First-principles data

RhI3(ads) → RhI2(ads) + I(ads) on RhAl(110) with mixed Al/Rh termination | rev-vdW-DF2 (remark: this method puts whole depositions too far uphill) | energy of reaction with all species adsorbed separately: -0.23 eV
hydroxylated m-HfO2(-111), OH_t = 2.3 nm⁻² and OH_br = 2.3 nm⁻² (t = terminal, br = bridging), reaction OH* + MeSO3H → O3SMe* + H2O (surface group's replacement), 1.31 nm² supercell | rev-vdW-DF2//r²SCAN+rVV10 (remark: not checked against measurements) | E(separated products) − E(separated reactants): -1.10 eV | E(separated products, best site found) − E(separated reactants): -1.48 eV | E(adsorbed products) − E(separated reactants), before desorption: -2.25 eV | E_des of the gaseous product: 1.15 eV
elementary step MoF6* + B* ⟶ MoF5* + BF* on B-precovered Mo(110) at 23.2 B per nm², supercell area of 1.12 nm² | r²SCAN+rVV10//rev-vdW-DF2 (remark: this method puts whole depositions too far uphill; a ligand has nearly left the adsorbed molecule) | energy of reaction with all species adsorbed separately: -2.20 eV
bare (111) face of copper, reaction HCOOH → CHO2* + H* (by C-H scission), surface cell area 0.88 nm² | RPBE//r²SCAN+rVV10 (remark: not checked against measurements) | reaction energy with the products still adsorbed, referenced to the separated reactants: 0.80 eV
reaction AlH2(iPr-amd)* → AlH2* + iPr-amd* on Al-terminated θ-CuAl2(001), iPr-amd: N,N'-diisopropylacetamidinate | RPBE//rev-vdW-DF2 (remark: this method puts whole depositions too far uphill) | energy of reaction with all species adsorbed separately: -0.46 eV
dissociation of adsorbed Ta(NH2)(HI)I3 to adsorbed Ta(NH2)I3 and HI on N-terminated ε-TaN(10-11) | optB88-vdW//rev-vdW-DF2 (remark: this method puts whole depositions too far uphill) | energy of reaction with all species adsorbed separately: -1.15 eV
CH3CC(ads) → CH2CC(ads) + H(ads) on NiAl(110) with mixed Al/Ni termination | r²SCAN+rVV10//rev-vdW-DF2 (remark: not checked against measurements) | energy of reaction with all species adsorbed separately: 0.42 eV
CH3C(C)C(CH)CH3* → CH3C(C)C(C)CH3* + H* on Ru(10-11) | optB88-vdW//rev-vdW-DF2 (remark: not checked against measurements) | energy of reaction with all species adsorbed separately: -0.46 eV
Al2SiO5 (amorphous), reaction Si-O + HF → Si-F + H-O of one molecule with one Si-O bond, for cleavage of an individual 1.57 Å Si–O bond chosen for a low-lying transition state, target Si bearing 4 O, departing O shared by 1 Si and 1 Al, bridging angle 121° | PBE0-D3(BJ) on r²SCAN+rVV10 geometries (remark: the same calculation in r2SCAN+rVV10 missed its lab check on reaction energies; a learned potential made the glass; other bonds change too; the search is unsure in glasses with a metal; the attacked bond doesn't fully break) | energy change on reaction, starting from the free gas and the gas-free glass (negative when favoured): -0.54 eV
the reaction AlH2Br* → AlH2* + Br* on Al-terminated Al3Ta(110) | RPBE//rev-vdW-DF2 (remark: this method puts whole depositions too far uphill) | energy of reaction with all species adsorbed separately: 0.49 eV
SiBr3Cl* → SiBr3* + Cl* on the Si-terminated tetragonal MoSi2(112) surface | RPBE//rev-vdW-DF2 (remark: not checked against measurements) | energy of reaction with all species adsorbed separately: -1.46 eV
amorphous Si3N4 with 4.3 NH2 and 4.3 NH per nm², reaction NH2* + tBuCOOH → O2CtBu* + NH3 (tBuCOOH = pivalic acid), 1.16 nm² cell | optB88-vdW//r²SCAN+rVV10 (remark: not checked against measurements; its edge-sharing tetrahedra may be unusually reactive; one patch of a glass that a learned potential made; the slab has a lower form) | reaction energy with the products still adsorbed, referenced to the separated reactants: -1.14 eV | E(separated products) − E(separated reactants): -0.74 eV | ΔE_rxn (separated reactants → separated products, surface annealed): -0.88 eV | product desorption energy: 0.40 eV
a-Al2O3 (7.2 OH/nm²), reaction O-H* + Ru(cymene)(chd) → O-Ru(chd)(cymene·H)* (Ru(cymene)(chd) = (1,3-cyclohexadiene)(p-cymene)ruthenium), surface cell area 1.11 nm² | HSE06-D3(BJ)//r²SCAN+rVV10 (remark: not checked against measurements; one patch of a glass that a learned potential made; the slab has a lower form) | reaction energy with the products still adsorbed, referenced to the separated reactants: 0.03 eV
amorphous SiO2 with 4.1 OH per nm², reaction O-H* + WCl5 → O-WCl4* + HCl at a full inhibitor layer of acetic acid (bound by AcOH + OH* → C2H3O2* + H2O; 3.4 per nm²), less one molecule per cell,, 1.45 nm² cell | optB88-vdW//r²SCAN+rVV10 (remark: not checked against measurements; one patch of a glass that a learned potential made; the slab has a lower form) | E(separated products) − E(separated reactants): -0.20 eV
the reaction AlH2Cl* → AlH2* + Cl* on Al/Co-terminated CoAl(110) | RPBE//rev-vdW-DF2 (remark: this method puts whole depositions too far uphill) | energy of reaction with all species adsorbed separately: 0.76 eV
CH3CCHCCH2(ads) → CH3CCHCCH(ads) + H(ads) on CoSi(100) with mixed Co/Si termination | rev-vdW-DF2 (remark: not checked against measurements) | energy of reaction with all species adsorbed separately: -0.08 eV
H-covered Si(001)-2×1, with one Sb atom as the first atom's partner in its dimer, reaction H* + H* → H2(g) (recombinative desorption) at neighbouring atoms of two dimers in one row (Si-H and Si-H), no hydrogen adsorbed on antimony, 2.36 nm^2 supercell | r²SCAN+rVV10 (remark: not checked against measurements) | overall reaction energy, products separated: 2.32 eV | reaction energy to the adsorbed products, before desorption: 2.28 eV | E_des of the gaseous product: 0.04 eV
amorphous WO3 with 4.1 OH/nm² (model of the native oxide on W), reaction [C5H13O2Si]* + Ru(tmm)(CO)3 → [C5H13O2Si]Ru(tmm)(CO)2* + CO (Ru(tmm)(CO)3 = tricarbonyl(trimethylenemethane)ruthenium) at a full inhibitor layer of trimethoxy(propyl)silane (bound by Si(nPr)(OMe)3 + H* → SiC5H13O2* + CH4O; 2.0 per nm²), less one molecule per cell,, surface cell area 1.46 nm² | optB88-vdW//r²SCAN+rVV10 (remark: not checked against measurements; one patch of a glass that a learned potential made) | reaction energy with the products still adsorbed, referenced to the separated reactants: 0.51 eV | E(separated products) − E(separated reactants): 0.82 eV
the reaction SiHCl3* → SiCl3* + H* on Si-terminated TiSi(210) (axes b < c < a) | optB88-vdW//rev-vdW-DF2 (remark: not checked against measurements) | energy of reaction with all species adsorbed separately: -0.41 eV
CH3CH(CH)NCHCNC(CH2)CH2* → CH3CH(C)NCHCNC(CH2)CH2* + H* on Ni(111) | rev-vdW-DF2 (remark: not checked against measurements) | energy of reaction with all species adsorbed separately: -0.14 eV
amorphous Si2N2O with 1.7 NH2, 3.4 OH and 3.4 NH per nm², etch step (*NH)2(*O)Si(OH) + HF(g) → (*NH)2SiF(OH) + *OH (HF breaking the Si-O back bond, with a neighbouring group of the surface as the proton's relay), at the Si that starts bonded to O at 1.62, O at 1.66, N at 1.70 and N at 1.73 Å, whose 1.66 Å bond breaks, 1.18 nm² cell | HSE06-D3(BJ)//r²SCAN+rVV10 (remark: not checked against measurements; its edge-sharing tetrahedra may be unusually reactive; one patch of a glass that a learned potential made; one site of one small amorphous model; the surface is metastable, as it has a lower form) | product energy relative to the separated reactants: -0.41 eV
bare (110) face of tungsten, reaction MoO2Cl2 → MoO2Cl2* (between the inhibitors) at a full inhibitor layer of butylphosphonic acid (bound by BuPO3H2 → PC4H10O3* + ½ H2; 5.4 per nm²), less one molecule per cell,, surface cell area 1.48 nm² | rev-vdW-DF2//r²SCAN+rVV10 (remark: not checked against measurements; the inhibitors move aside, over an unknown barrier; the reference layer relaxed to a lower form) | reaction energy with the products still adsorbed, referenced to the separated reactants: -2.67 eV
CH3OH* → CH3O* + H* on Co(0001) | rev-vdW-DF2 (remark: not checked against measurements) | energy of reaction with all species adsorbed separately: -0.81 eV
SiH3Cl* → SiH3* + Cl* on the Si-terminated tetragonal WSi2(112) surface | r²SCAN+rVV10//rev-vdW-DF2 (remark: not checked against measurements) | energy of reaction with all species adsorbed separately: -1.43 eV